We ran r2SCAN on the (13-3) surface of beta-Li2TiO3 in C2/c and found that its surface energy per unit area is 0.86 J m-2.
We ran r2SCAN on the (112) surface plane of D022 VAl₃ and found that its surface energy per unit area is 1.71 J m-2.
We ran r2SCAN on the (102) surface plane of NbMoB₂ in #38 and found that its surface energy per unit area is 3.34 J m-2.
We ran r2SCAN on the (110) surface plane of CeOs₂B₂C in #139 and found that its surface energy per unit area is 1.82 J m-2.